transition-state theory on optB88-vdW//r2SCAN+rVV10 gives the reaction Ru(PhEt)(Et-chd) → Ru(PhEt)* + Et-chd* (Ru(PhEt)(Et-chd) = (1-ethyl-1,4-cyclohexadiene)(ethylbenzene)ruthenium) at a full inhibitor layer of pyridine (bound by pyridine → pyridine*; 2.5 per nm²) on clean ruthenium (0001) surface (1.57 nm² cell, gas at 10 Pa) (remark: not checked against measurements; from a constrained structure, not a true saddle; its electronic state is in doubt; the final products' energy is unknown; the inhibitors move aside, over an unknown barrier; with estimated vibrations) a log10 of the net rate per site in s⁻¹, ignoring competing reactions (150 °C) of -41.6, a log10 of the net rate per site in s⁻¹, ignoring competing reactions (250 °C) of -33.7 and a log10 of the net rate per site in s⁻¹, ignoring competing reactions (350 °C) of -28.3.
transition-state theory on HSE06-D3(BJ)//r2SCAN+rVV10 gives the reaction O-[C5H13O2Si]* + RuCp2 → O-Ru(C5H5)* + [C5H13O2Si]C5H5 (RuCp2 = bis(cyclopentadienyl)ruthenium) at a full inhibitor layer of trimethoxy(propyl)silane (bound by Si(nPr)(OMe)3 + H* → SiC5H13O2* + CH4O; 2.8 per nm²), less one molecule per cell, on a-SiO2 with a surface OH coverage of 4.1 per nm² (1.45 nm² cell, gas at 10 Pa) (remark: not checked against measurements; a higher saddle may lie on the way; from a constrained structure, not a true saddle; one patch of a glass that a learned potential made; the separated products may be too high; the slab has a lower form; with estimated vibrations) a log10 of the net rate per site in s⁻¹, ignoring competing reactions (150 °C) of -40.8, a log10 of the net rate per site in s⁻¹, ignoring competing reactions (250 °C) of -33.2 and a log10 of the net rate per site in s⁻¹, ignoring competing reactions (350 °C) of -28.0.
transition-state theory on optB88-vdW//r2SCAN+rVV10 gives the reaction [S]* + Ta(NMe2)5 → NMe2* + [S]Ta(NMe2)4 (Ta(NMe2)5 = pentakis(dimethylamido)tantalum) at a full inhibitor layer of butanethiol (bound by BuSH → C4H9* + S* + ½ H2; 2.7 per nm²) on bare W(110) (1.48 nm² cell, gas at 10 Pa) (remark: not checked against measurements; with estimated vibrations) a log10 of the net rate per site in s⁻¹, ignoring competing reactions (150 °C) of -33.2, a log10 of the net rate per site in s⁻¹, ignoring competing reactions (250 °C) of -26.4 and a log10 of the net rate per site in s⁻¹, ignoring competing reactions (350 °C) of -21.8.
transition-state theory on ωB97M-V//r2SCAN+rVV10 predicts that the reaction O-H* + Hf(NMe2)4 → O-Hf(NMe2)3* + HNMe2 (Hf(NMe2)4 = tetrakis(dimethylamido)hafnium) at a full inhibitor layer of acetic acid (bound by AcOH + OH* → C2H3O2* + H2O; 5.4 per nm²) on amorphous Al2O3 with 7.2 OH per nm² (1.11 nm² cell, gas at 10 Pa) (remark: not checked against measurements; a surface atom is drawn up, over an unknown barrier; one patch of a glass that a learned potential made; the reference layer relaxed to a lower form; the slab has a lower form; with estimated vibrations) has a log10 of the net rate per site in s⁻¹, ignoring competing reactions (150 °C) of -18.9, a log10 of the net rate per site in s⁻¹, ignoring competing reactions (250 °C) of -16.3 and a log10 of the net rate per site in s⁻¹, ignoring competing reactions (350 °C) of -14.5.
transition-state theory on HSE06-D3(BJ)//r2SCAN+rVV10 predicts that the reaction Hf(NMe2)4 → HfC8H24N4(H)* (in which the surface's O-H bond parts, with what it took from the surface in brackets; Hf(NMe2)4 = tetrakis(dimethylamido)hafnium) at a full inhibitor layer of (diethylamino)trimethylsilane (bound by SiMe3(NEt2) + H* → SiC3H9* + C4H11N; 2.5 per nm²) on a-HfO2 with a surface OH coverage of 6.7 per nm² (1.19 nm² cell, gas at 10 Pa) (remark: not checked against measurements; a product has no bond to the surface, and might desorb; one patch of a glass that a learned potential made; the product can fall back, so it assumes a further step that takes 1 s; with estimated vibrations) has a log10 of the net rate per site in s⁻¹, ignoring competing reactions (150 °C) of -13.1, a log10 of the net rate per site in s⁻¹, ignoring competing reactions (250 °C) of -14.6 and a log10 of the net rate per site in s⁻¹, ignoring competing reactions (350 °C) of -15.6.
transition-state theory on HSE06-D3(BJ)//r2SCAN+rVV10 predicts that the reaction O-H* + MoO2Cl2 → O-MoO2Cl* + HCl at a full inhibitor layer of bis(dimethylamino)dimethylsilane (bound by SiMe2(NMe2)2 + H* → SiC4H12N* + C2H7N; 3.1 per nm²) on a-Ta2O5 with a surface OH coverage of 4.7 per nm² (1.27 nm² cell, gas at 10 Pa) (remark: not checked against measurements; an unconfirmed saddle; one patch of a glass that a learned potential made; the separated products may be too high; the slab has a lower form; with estimated vibrations) has a log10 of the net rate per site in s⁻¹, ignoring competing reactions (250 °C) of -5.1, a log10 of the net rate per site in s⁻¹, ignoring competing reactions (400 °C) of -4.2 and a log10 of the net rate per site in s⁻¹, ignoring competing reactions (550 °C) of -3.6.
transition-state theory on rev-vdW-DF2//r2SCAN+rVV10 gives the reaction SiH3(nBu) → SiH2(nBu)* + H* (SiH3(nBu) = butylsilane) on bare TiN(100) (1.16 nm² cell, gas at 10 Pa) (remark: this method missed its lab check on sticking probabilities; assumes that the H is carried off) a log10 of the net rate per site in s⁻¹, ignoring competing reactions (150 °C) of -1.6, a log10 of the net rate per site in s⁻¹, ignoring competing reactions (250 °C) of -1.5, a log10 of the net rate per site in s⁻¹, ignoring competing reactions (350 °C) of -1.4 and a log10 of the net rate per site in s⁻¹, ignoring competing reactions (450 °C) of -1.3.
transition-state theory on HSE06-D3(BJ)//r2SCAN+rVV10 gives the reaction O-H* + Ru(tmm)(CO)3 → O-Ru(CO)3(tmm·H)* (Ru(tmm)(CO)3 = tricarbonyl(trimethylenemethane)ruthenium) at a full inhibitor layer of bis(dimethylamino)dimethylsilane (bound by SiMe2(NMe2)2 + H* → SiC4H12N* + C2H7N; 2.0 per nm²) on amorphous TiO2 with 4.1 OH per nm² (1.46 nm² cell, gas at 10 Pa) (remark: not checked against measurements; an unconfirmed saddle; one patch of a glass that a learned potential made; the product can fall back, so it assumes a further step that takes 1 s; with estimated vibrations) a log10 of the net rate per site in s⁻¹, ignoring competing reactions (150 °C) of -12.6, a log10 of the net rate per site in s⁻¹, ignoring competing reactions (250 °C) of -12.8 and a log10 of the net rate per site in s⁻¹, ignoring competing reactions (350 °C) of -13.0.
transition-state theory on optB88-vdW//r2SCAN+rVV10 predicts that the reaction B2H6 → B2H5* + H* on (2×1)-reconstructed Si0.5Ge0.5(100) with each dimer atom capped by one Cl (1.22 nm² cell, gas at 10 Pa) (remark: r2SCAN+rVV10 missed its lab check on sticking probabilities; a lower path may exist; one random arrangement of the alloy; the product can fall back, so it assumes a further step that takes 1 s; with estimated vibrations) has a log10 of the net rate per site in s⁻¹, ignoring competing reactions (150 °C) of -18.9, a log10 of the net rate per site in s⁻¹, ignoring competing reactions (250 °C) of -17.6, a log10 of the net rate per site in s⁻¹, ignoring competing reactions (350 °C) of -16.7 and a log10 of the net rate per site in s⁻¹, ignoring competing reactions (450 °C) of -16.1.
transition-state theory on ωB97M-V//r2SCAN+rVV10 predicts that the reaction [C2H5O]* + MoO2Cl2 → Cl* + [C2H5O]MoO2Cl at a full inhibitor layer of ethanol (bound by EtOH + OH* → C2H5O* + H2O; 4.5 per nm²), less one molecule per cell, on monoclinic ZrO2(-111), hydroxylated (4.5 bridging OH per nm²) (1.33 nm² cell, gas at 10 Pa) (remark: not checked against measurements; no saddle was found; the products lie above the transition state; with estimated vibrations) has a log10 of the net rate per site in s⁻¹, ignoring competing reactions (250 °C) of 0.7, a log10 of the net rate per site in s⁻¹, ignoring competing reactions (400 °C) of 4.1 and a log10 of the net rate per site in s⁻¹, ignoring competing reactions (550 °C) of 4.1.
transition-state theory on HSE06-D3(BJ)//r2SCAN+rVV10 predicts that the reaction O-[C3H9Si]* + Ru(EtCp)2 → O-Ru(EtCp)* + [C3H9Si]EtCp (Ru(EtCp)2 = bis(ethylcyclopentadienyl)ruthenium) at a full inhibitor layer of (dimethylamino)trimethylsilane (bound by SiMe3(NMe2) + H* → SiC3H9* + C2H7N; 2.7 per nm²), less one molecule per cell, on amorphous WO3 with 4.1 OH per nm² (a model of tungsten's native oxide) (1.46 nm² cell, gas at 10 Pa) (remark: not checked against measurements; from a constrained structure, not a true saddle; one patch of a glass that a learned potential made; the final products' energy is unknown; with estimated vibrations) has a log10 of the net rate per site in s⁻¹, ignoring competing reactions (150 °C) of -60.9, a log10 of the net rate per site in s⁻¹, ignoring competing reactions (250 °C) of -49.5 and a log10 of the net rate per site in s⁻¹, ignoring competing reactions (350 °C) of -41.7.
transition-state theory on rev-vdW-DF2//r2SCAN+rVV10 predicts that the reaction [C4H9S]* + SiH3(NiPr2) → NiPr2* + [C4H9S]SiH3 (SiH3(NiPr2) = (diisopropylamino)silane) at a full inhibitor layer of butanethiol (bound by BuSH → C4H9S* + ½ H2; 5.9 per nm²), less one molecule per cell, on bare Mo(110) (1.54 nm² cell, gas at 10 Pa) (remark: not checked against measurements; from a constrained structure, not a true saddle; the final products' energy is unknown; with estimated vibrations) has a log10 of the net rate per site in s⁻¹, ignoring competing reactions (150 °C) of -46.0, a log10 of the net rate per site in s⁻¹, ignoring competing reactions (250 °C) of -37.5 and a log10 of the net rate per site in s⁻¹, ignoring competing reactions (350 °C) of -31.8.
transition-state theory on ωB97M-V//r2SCAN+rVV10 predicts that the reaction H2 → H* + H* on amorphous MoO3 with 4.1 OH per nm² (a model of molybdenum's native oxide) (1.46 nm² cell, gas at 10 Pa) (remark: r2SCAN+rVV10 missed its lab check on barriers; one patch of a glass that a learned potential made; the product can fall back, so it assumes a further step that takes 1 s; with estimated vibrations) has a log10 of the net rate per site in s⁻¹, ignoring competing reactions (150 °C) of -23.3, a log10 of the net rate per site in s⁻¹, ignoring competing reactions (250 °C) of -21.0, a log10 of the net rate per site in s⁻¹, ignoring competing reactions (350 °C) of -19.5 and a log10 of the net rate per site in s⁻¹, ignoring competing reactions (450 °C) of -18.4.
transition-state theory on optB88-vdW//r2SCAN+rVV10 predicts that the reaction O-H* + Hf(NMe2)4 → O-Hf(NMe2)3* + HNMe2 (Hf(NMe2)4 = tetrakis(dimethylamido)hafnium) at a full inhibitor layer of 3-hexyne (bound by hexyne + H* → C6H11*; 2.8 per nm²), less one molecule per cell, on Cu2O(100) with 5.6 bridging OH per nm² (a model of copper's native oxide) (1.43 nm² cell, gas at 10 Pa) (remark: not checked against measurements; with estimated vibrations) has a log10 of the net rate per site in s⁻¹, ignoring competing reactions (150 °C) of -2.0, a log10 of the net rate per site in s⁻¹, ignoring competing reactions (250 °C) of -2.9 and a log10 of the net rate per site in s⁻¹, ignoring competing reactions (350 °C) of -3.5.